Ba2AuO2I (R-3m), (11-20) surface, 6.5 Å film | BEEF-vdW | calculated smallest direct gap: 1.726 eV
MoGe₁₁N₁₆ (P2/m) | PBEsol+SOC (remark: doubtful: the moment doesn't fit the electron count, so bands are partly filled on this k-mesh) | largest spin moment on one atom: 1.385 μB | largest orbital moment on one atom, in size: 0.057 μB
Cu₂ZnSnS₄ (I4̄2m), cadmium substituting for copper, 1 out of 10 | MS-PBEl (remark: doubtful: it includes the strain energy of another functional's geometry) | substitution energy: 0.24 eV
MnCo₅Ga₄ (P4/mmm), (110) slab, 8.0-Å-thick slab | r²SCAN (remark: doubtful) | density of states within about 0.2 eV of the Fermi level: 0.491 states/eV per atom | spin polarisation near the Fermi level: -5.90 % | largest spin moment on one atom: 3.678 μB
VHfTaC₃ (I4mm), (100) slab, 9.4-Å-thick slab | HSE06 | work function: 3.80 eV
orthorhombic LaTiO₃, selenium substituting for oxygen (4-fold site), 1 out of 24 | GAM (remark: doubtful: it includes the strain energy of another functional's geometry) | substitution energy: 5.32 eV
BaIrAs₂ (Cmcm), (001) slab, 4.5-Å-thick slab | HSE06 | calculated band gap: 0.00 eV
KHgC₂N₂I (Cmcm), rubidium substituting for potassium, 1 out of 6 | N12 (remark: doubtful: it includes the strain energy of another functional's geometry) | substitution energy: -0.10 eV